Simulation summary

We ran DFT-PBEsol on BaHg4In2Ge2 (space group P4/mmm, tetragonal) (wavelength: 532, thickness: 10) and found that its chroma √(a*² + b*²) is 3, its planar-surface αs is 25 %, its daylight transmittance at a film thickness of 10 nm is 19 %, its width of the photon-energy interval showing hyperbolic behaviour is 0.00 eV and its polarization contrast in reflectance at 532 nm is 2 points.